Simulation summary

the (001) Au8 Ga2 Sc1 surface in C2/m (6.5 Å slab) was studied in HISS (remark: doubtful: it includes the strain energy of another functional's geometry), where its γ_surf equals 0.86 J/m2.
A free-standing 2D crystal of S2 V3 in I4/mmm (2 monolayers) was studied in HSE06+D3(BJ), where its near-Fermi-level density of states (DOS, window half-width ≈ 0.2 eV) equals 0.519 states/eV per atom.
Within rMS-RPBEl, molybdenum-site niobium in C2 Mo1 Ti1 in R-3m (1 out of 7) is found to have a near-Fermi-level density of states (DOS, window half-width ≈ 0.4 eV) of 0.329 states/eV per atom.
Sc7 Sn2 Te2 in Imm2 was studied in PET-OMat-S (machine-learned potential), where its θD from the mean sound velocity equals 280.4 K.